Calculations on the (11-20) surface of ScZrSnC [P-6m2] (5.0 Å thick) with HSE06 hybrid DFT yield a work function φ of 3.18 eV.
With DFT (PBEsol), we obtain for a thin (010)-oriented layer of La3Pd3Ge (~9 Å thick, indexed on the ordered crystal's axes) a work function φ of 3.37 eV.
With DFT-LDA, we obtain for the (110) surface of Mo2RhNi [Pmmm] (8.8 Å thick) a work function φ of 5.21 eV.
Calculations on the (11-20) surface of CoAg2Cu [R3m] (5.4 Å thick) with HSE06 hybrid DFT yield a work function φ of 4.03 eV.
With r2SCAN+SOC, we obtain for the (110) surface of MgSc5Pt4 [P4/mmm] (9.4 Å thick) a work function φ of 3.69 eV.
Calculations on a thin (100)-oriented layer of Pt8Al (slab thickness ca. 8 Å, Miller indices {110} referred to the underlying cubic lattice) with DFT (PBEsol) yield a work function φ of 5.31 eV.
Calculations on a thin (001)-oriented layer of Sc2NiAl4Si2 (around 9 Å in thickness, indices relative to the ordered structure's axes, outermost Sc exchanged for Hf) with DFT-LDA yield a work function φ of 3.83 eV.
With DFT (PBEsol), we obtain for the (100) surface of BaRhIrSn2 [I-4m2] (4.4 Å thick) a work function φ of 3.73 eV.
Calculations on the (100) surface of La2PdZn [P21/m] (11.1 Å film) with r2SCAN meta-GGA yield a work function φ of 2.65 eV.
Calculations on the (110) surface of Fe3PtNi2 [P4/mmm] (5.5 Å thick) with HSEsol yield a work function φ of 4.69 eV.
With DFT (PBEsol), we obtain for the (10-10) surface of CaCd2 [P63/mmc] (5.1 Å film) a work function φ of 3.11 eV.
With WC, we obtain for the (110) surface of TaRhCuGa [F-43m] (10.8 Å film) a work function φ of 4.71 eV.
With HSE06 hybrid DFT, we obtain for the (100) surface of Fe2Co3Ni4 [C2/m] (10.0 Å thick) a work function φ of 3.95 eV.
With HSE06 hybrid DFT, we obtain for the (110) surface of Nb5S2 [I4/mmm] (9.5 Å thick) a work function φ of 4.06 eV.
With r2SCAN meta-GGA, we obtain for the (101) surface of Mg2Rh3In [P4/mmm] (11.9 Å film) a work function φ of 3.82 eV.
With DFT-LDA, we obtain for the (110) surface of Sc5Ru4Au [P4/mmm] (4.5 Å thick) a work function φ of 3.07 eV.